First-principles data

## rhombohedral Ba2Ni2S in R-3m, no. 166
r2SCAN+rVV10 results
magnetic moment: 0.00 μB/atom

## monoclinic Zn3AsBr3 in Pm, no. 6
r2SCAN+rVV10 results
magnetic moment: 0.00 μB/atom

## trigonal CaGaSnH in P3m1, no. 156
r2SCAN+rVV10 results
magnetic moment: 0.00 μB/atom

## CsBa2AsH2 in P-3m1
r2SCAN+D3 results
magnetic moment: 0.00 μB/atom

## tetragonal Cu3NbSe4 in I-42m, no. 121
r2SCAN+rVV10 results
magnetic moment: 0.00 μB/atom

## monoclinic Sr2YTaO6 in P2_1/c, no. 14
r²SCAN results
magnetic moment: 0.00 μB/atom

## NiAs-type MnSe
HSE06+D3 results
magnetic moment: 0.00 μB/atom

## orthorhombic SrNbO3 in Pnma, no. 62
r²SCAN results
magnetic moment: 0.00 μB/atom

## orthorhombic Na2HPO4 in Pmn2_1, no. 31
GGA-PBEsol results
magnetic moment: 0.00 μB/atom

## cubic Pt4CuAl7 in P-43m, no. 215
r²SCAN results
magnetic moment: 0.00 μB/atom

## orthorhombic Ta2Pt3S8 in Pbam, no. 55
r²SCAN results
magnetic moment: 0.00 μB/atom

## hexagonal MgO2 in P6_3/mmc, no. 194
HSE results
magnetic moment: 0.00 μB/atom